Calculations on the C-N interstitial pair in Cu in No. 225 (supercell of 108 sites, pair distance 3.75 Å, 1 shared host neighbour, C with 6 and N with 6 neighbouring Cu) with r²SCAN yield a V_rel(pair) − ΣV_rel(isolated defects) of 0.2 Å^3, a maximum host-atom displacement of 0.20 angstrom, a q_Bader(C) of -0.94 e, a minimum C-Cu distance of 1.87 angstrom, a q_Bader(N) of -1.22 e and a minimum N-Cu distance of 1.88 angstrom.